First-principles data

η-AuSn4 [Ccce] / PBEsol+D3 / mean density of states in a window of roughly ±0.4 eV centred on EF 0.443 states/eV per atom
C15b Laves phase CaMgNi4 / HSE / V/N 14.1 Å³ per atom
CoPb2 [I4/mcm], on the lattice of CoSn2 / r²SCAN (remark: without LO-TO splitting) / top zone-centre optical mode 226 cm-1
Sn2Si3C4Ge [P3m1], +0.5% uniaxial strain along [11-20] / PET-MAD-S 1.6 (machine-learned potential) / frequency of the lowest Γ-point optical mode (negative values denote imaginary frequencies) 76.57 cm-1
GeBi2Te4 [R3m] / rVV10 / calculated VBM–CBM gap 0.36 eV; vs expt.: GeBi2Te4 (R-3m): band gap = 0.18 eV
MgCd2HgSe4 [I-42m], -1.2% biaxial strain in the (001) plane / r²SCAN / frequency of the lowest Γ-point optical mode (negative values denote imaginary frequencies) 32.53 cm-1
ordered Ge0.25Si0.75C [P-4m2], -1.5% uniaxial strain along [001] / r²SCAN / frequency of the lowest Γ-point optical mode (negative values denote imaginary frequencies) 217.3 cm-1 / ε∞ (isotropic average) 6.766 / orientationally averaged refractive index in the long-wavelength limit 2.601
CoPt2Cu3 [Cmcm] / EAM (force field) / transverse wave speed cT in a polycrystalline solid 1.898 km/s / Debye temperature ΘD from the average sound velocity 276.7 K